We ran r2SCAN meta-GGA on an O atom (bonded to 3 Ga; 2.32 Å from the defect) at an O vacancy holding two H (charge 0; as two H on metals; the missing O was bonded to 2 Ga and 1 Zn; nearest metals Zn at 1.7 Å, Ga at 2.3 Å, Ga at 2.3 Å, Zn at 3.4 Å and Ga at 3.4 Å) in a-GaZnO (Ga:Zn = 1:2) (remark: such values missed their lab check; a learned potential made the glass) and found that its C_Q (e²qQ/h) of ¹⁷O is 5.18 MHz and its η (EFG) is 0.26. We ran LAK on r²SCAN geometries on an O atom (bonded to 1 In and 2 Ga; 2.86 Å from the defect) at interstitial H (charge -1; as a hydroxyl; nearest metals Ga at 2.4 Å, Ga at 2.7 Å, Ga at 2.7 Å, Zn at 2.7 Å and Zn at 2.7 Å) in non-crystalline In–Ga–Zn oxide with [In]:[Ga]:[Zn] = 1:3:2 (remark: such values missed their lab check; a learned potential made the glass; metals trap two of the electrons, and in HSE06 such forms are almost never as stable as charge +1; includes a lasting rearrangement of the glass) and found that its C_Q (e²qQ/h) of ¹⁷O is 5.73 MHz. We ran HSE06 on r²SCAN geometries on an O atom (bonded to 2 In and 2 Zn; 3.16 Å from the defect) at interstitial H (charge -1; as H on metal; nearest metals Zn at 1.6 Å, In at 2.3 Å, In at 2.6 Å, Zn at 3.7 Å and Ga at 3.7 Å) in non-crystalline In–Ga–Zn oxide with [In]:[Ga]:[Zn] = 3:1:1 (remark: such values missed their lab check; a learned potential made the glass; usually not the lowest form at this charge; includes a lasting rearrangement of the glass) and found that its C_Q (e²qQ/h) of ¹⁷O is 2.60 MHz. We ran r²SCAN with semicore states on an O atom (bonded to 2 In and 3 Zn at 1.97 to 2.61 Å) in a-InZnO (In:Zn = 5:1) (melt-quench model no. 5, without defects) (remark: such values missed their lab check; a learned potential made the glass) and found that its C_Q (e²qQ/h) of ¹⁷O is 1.27 MHz. When an O atom (bonded to 3 Ga at 1.85 to 2.06 Å) in a-GaZnO (Ga:Zn = 5:1) (melt-quench model no. 4, without defects) is calculated with r²SCAN with semicore states (remark: such values missed their lab check; a learned potential made the glass), the C_Q (e²qQ/h) of ¹⁷O is 5.32 MHz. When an O atom (bonded to 3 In and 1 Ga; 3.42 Å from the defect) at interstitial H (charge -1; as a hydroxyl; nearest metals In at 2.4 Å, Ga at 2.4 Å, Ga at 2.5 Å, Ga at 2.8 Å and Ga at 3.1 Å) in a-InGaO (In:Ga = 1:1) is calculated with r2SCAN meta-GGA (remark: such values missed their lab check; a learned potential made the glass; it may ionize in a larger cell; metals trap two of the electrons, and in HSE06 such forms are almost never as stable as charge +1), the C_Q (e²qQ/h) of ¹⁷O is 3.17 MHz and the η (EFG) is 0.52. When an O atom (bonded to 2 In, 1 Ga and 1 Zn; to 1 In, 1 Ga and 1 Zn without the defect; 3.33 Å from the defect) at interstitial H (charge -1; as a hydroxyl; nearest metals Ga at 2.4 Å, Zn at 2.4 Å, In at 2.5 Å, In at 2.8 Å and Ga at 3.3 Å) in amorphous InGaZnO4 (cooled at 3 K/ps) is calculated with HSE06 on r²SCAN geometries (remark: such values missed their lab check; a learned potential made the glass; it may ionize in a larger cell; metals trap two of the electrons, and in HSE06 such forms are almost never as stable as charge +1; includes a lasting rearrangement of the glass), the C_Q (e²qQ/h) of ¹⁷O is -2.48 MHz. When an O atom (bonded to 2 In and 1 Ga at 1.86 to 2.14 Å) (the 2nd highest in coupling of 3 such) in amorphous In-Ga-Zn oxide (In:Ga:Zn = 2:3:1) (defect-free, quenched sample 3) is calculated with LAK on r²SCAN geometries (remark: such values missed their lab check; a learned potential made the glass), the C_Q (e²qQ/h) of ¹⁷O is 4.00 MHz. We ran r2SCAN meta-GGA on an O atom (bonded to 3 Ga; 2.66 Å from the defect) (the lower in coupling of 2 such) at an O vacancy holding one H (charge -1; as H on metal; the missing O was bonded to 3 Ga; nearest metals Ga at 1.5 Å, Ga at 1.8 Å, Ga at 2.2 Å, Ga at 3.3 Å and Ga at 3.4 Å) in Ga₂O₃ with an amorphous structure (remark: such values missed their lab check; a learned potential made the glass; metals trap two of the electrons) and found that its C_Q (e²qQ/h) of ¹⁷O is 6.06 MHz and its η (EFG) is 0.39. When an O atom (bonded to 4 In at 2.17 to 2.40 Å) in amorphous In-Ga-Zn oxide (In:Ga:Zn = 10:1:1) (defect-free, quenched sample 7) is calculated with r²SCAN with semicore states (remark: such values missed their lab check; a learned potential made the glass), the C_Q (e²qQ/h) of ¹⁷O is 1.59 MHz. When an O atom (bonded to 4 Zn; 3.59 Å from the defect) at interstitial H (charge +1; as a hydroxyl; nearest metals Zn at 2.2 Å, Zn at 2.4 Å, Zn at 2.4 Å, Zn at 2.7 Å and In at 2.7 Å) in amorphous In-Zn oxide (In:Zn = 1:5) is calculated with r2SCAN meta-GGA (remark: such values missed their lab check; a learned potential made the glass; includes a lasting rearrangement of the glass), the C_Q (e²qQ/h) of ¹⁷O is 2.81 MHz and the η (EFG) is 0.71. When an O atom (bonded to 2 In, 1 Ga and 1 Zn; 3.39 Å from the defect) at interstitial H (charge +1; as a hydroxyl; nearest metals Ga at 2.4 Å, In at 2.6 Å, Ga at 2.7 Å, Ga at 3.1 Å and Ga at 3.2 Å) in non-crystalline In–Ga–Zn oxide with [In]:[Ga]:[Zn] = 3:2:1 is calculated with HSE06 on r²SCAN geometries (remark: such values missed their lab check; a learned potential made the glass; includes a lasting rearrangement of the glass; the sign means little, as η is near 1), the C_Q (e²qQ/h) of ¹⁷O is -4.29 MHz. When an O atom (bonded to 1 In and 2 Zn; 2.74 Å from the defect) at interstitial H (charge +1; as a hydroxyl; nearest metals Zn at 2.4 Å, Zn at 2.5 Å, Zn at 2.6 Å, Ga at 2.9 Å and Zn at 3.2 Å) in non-crystalline In–Ga–Zn oxide with [In]:[Ga]:[Zn] = 2:1:3 is calculated with HSE06 on r²SCAN geometries (remark: such values missed their lab check; a learned potential made the glass; includes a lasting rearrangement of the glass), the C_Q (e²qQ/h) of ¹⁷O is 3.69 MHz. We ran r2SCAN meta-GGA on an O atom (bonded to 3 Ga and 1 Zn; 3.14 Å from the defect) at an O vacancy holding one H (charge -1; as H on metal; the missing O was bonded to 2 Ga and 1 Zn; nearest metals Ga at 1.2 Å, Ga at 1.7 Å, Zn at 2.7 Å, Ga at 3.5 Å and Zn at 3.6 Å) in a-GaZnO (Ga:Zn = 1:1) (remark: such values missed their lab check; a learned potential made the glass; metals trap two of the electrons; the sign means little, as η is near 1) and found that its C_Q (e²qQ/h) of ¹⁷O is 3.64 MHz and its η (EFG) is 0.92. When an O atom (bonded to 4 In; 3.43 Å from the defect) at two interstitial H from a split H2 (charge 0; as one H on metal and a hydroxyl; the metals nearest to either H are In at 1.9 Å, In at 2.4 Å, Ga at 2.4 Å, In at 2.5 Å and In at 2.9 Å) in amorphous In-Ga oxide (In:Ga = 3:1) is calculated with HSE06 on r²SCAN geometries (remark: such values missed their lab check; a learned potential made the glass), the C_Q (e²qQ/h) of ¹⁷O is -3.22 MHz. We ran LAK on r²SCAN geometries on an O atom (bonded to 2 Ga and 1 Zn at 1.84 to 1.99 Å) in amorphous In-Ga-Zn oxide (In:Ga:Zn = 1:2:1) (defect-free, quenched sample 7) (remark: such values missed their lab check; a learned potential made the glass) and found that its C_Q (e²qQ/h) of ¹⁷O is 5.26 MHz. We ran LAK on r²SCAN geometries on an O atom (bonded to 1 In, 1 Ga and 1 Zn; to 1 In, 1 Ga and 2 Zn without the defect; 2.56 Å from the defect) at interstitial H (charge -1; as H on metal; nearest metals In at 1.8 Å, In at 1.9 Å, Zn at 2.7 Å, Zn at 3.0 Å and In at 3.2 Å) in non-crystalline In–Ga–Zn oxide with [In]:[Ga]:[Zn] = 2:1:1 (remark: such values missed their lab check; a learned potential made the glass; usually not the lowest form at this charge) and found that its C_Q (e²qQ/h) of ¹⁷O is 4.88 MHz. We ran LAK on r²SCAN geometries on an O atom (bonded to 2 In and 1 Zn; to 3 In and 1 Zn without the defect; 3.85 Å from the defect) at interstitial H (charge +1; as a hydroxyl; nearest metals Zn at 2.4 Å, Zn at 2.5 Å, Zn at 2.5 Å, In at 2.6 Å and Zn at 2.6 Å) in amorphous In-Zn oxide (In:Zn = 1:2) (remark: such values missed their lab check; a learned potential made the glass; the sign means little, as η is near 1) and found that its C_Q (e²qQ/h) of ¹⁷O is -2.05 MHz. We ran HSE06 on r²SCAN geometries on an O atom (bonded to 2 In and 1 Ga; 3.34 Å from the defect) at an O vacancy (charge +2; the missing O was bonded to 2 In and 1 Ga; nearest metals In at 2.2 Å, In at 2.2 Å, Ga at 2.9 Å, In at 3.1 Å and Ga at 3.2 Å) in a-InGaO (In:Ga = 2:1) (remark: such values missed their lab check; a learned potential made the glass) and found that its C_Q (e²qQ/h) of ¹⁷O is 3.43 MHz. When an O atom (bonded to 2 In and 2 Zn; 3.34 Å from the defect) at an O vacancy (charge +2; the missing O was bonded to 1 In and 3 Zn; nearest metals Zn at 2.1 Å, Zn at 2.1 Å, In at 2.5 Å, Zn at 2.8 Å and In at 3.3 Å) in amorphous In-Zn oxide (In:Zn = 1:3) is calculated with r2SCAN meta-GGA (remark: such values missed their lab check; a learned potential made the glass), the C_Q (e²qQ/h) of ¹⁷O is 3.90 MHz and the η (EFG) is 0.78. When an O atom (bonded to 2 Ga and 1 Zn; 2.69 Å from the defect) at an O vacancy (charge 0; the missing O was bonded to 3 Ga; nearest metals Ga at 1.3 Å, Ga at 1.8 Å, Ga at 2.9 Å, Zn at 3.4 Å and Ga at 3.5 Å) in a-GaZnO (Ga:Zn = 2:1) is calculated with LAK on r²SCAN geometries (remark: such values missed their lab check; a learned potential made the glass; includes a lasting rearrangement of the glass; the sign means little, as η is near 1), the C_Q (e²qQ/h) of ¹⁷O is -4.72 MHz. When an O atom (bonded to 2 In, 1 Ga and 1 Zn; 2.98 Å from the defect) at interstitial H (charge -1; as H on metal; nearest metals Zn at 1.7 Å, Zn at 1.8 Å, In at 3.0 Å, Ga at 3.0 Å and In at 3.2 Å) in amorphous In-Ga-Zn oxide (In:Ga:Zn = 2:1:2) is calculated with LAK on r²SCAN geometries (remark: such values missed their lab check; a learned potential made the glass; usually not the lowest form at this charge), the C_Q (e²qQ/h) of ¹⁷O is 2.45 MHz. We ran HSE06 on r²SCAN geometries on an O atom (bonded to 4 In; 2.46 Å from the defect) at interstitial H (charge +1; as a hydroxyl; nearest metals In at 2.6 Å, Zn at 2.6 Å, In at 2.7 Å, In at 2.7 Å and In at 3.0 Å) in a-InZnO (In:Zn = 2:1) (remark: such values missed their lab check; a learned potential made the glass; includes a lasting rearrangement of the glass) and found that its C_Q (e²qQ/h) of ¹⁷O is -2.02 MHz. When an O atom (bonded to 2 Ga and 1 Zn; 2.96 Å from the defect) at an O vacancy (charge 0; the missing O was bonded to 2 Ga and 1 Zn; nearest metals Ga at 1.5 Å, Ga at 1.5 Å, Zn at 2.1 Å, Zn at 3.0 Å and Zn at 3.4 Å) in a-GaZnO (Ga:Zn = 1:5) is calculated with HSE06 on r²SCAN geometries (remark: such values missed their lab check; a learned potential made the glass), the C_Q (e²qQ/h) of ¹⁷O is 3.65 MHz.